DFT results

compound  symmetry  case  functional  remark  result
rhombohedral Sb2Te3  R-3m  Sc on Sb's site  DD-RSH-CAM  this method missed its lab check  only stable charge 0.00 e
h-boron nitride  P6₃/mmc  complex of C at the B position and Mg at the B position, at the measured lattice, charge -1, spin 1/2, about C1 symmetry, nucleus: N with 1 C at 1.41 Å and 2 B at 1.43 to 1.46 Å, 1.41 Å from the atom with the most spin  HSE06  this charge is never the stable one  net p spin on the atom (in its PAW sphere) -0.008 electrons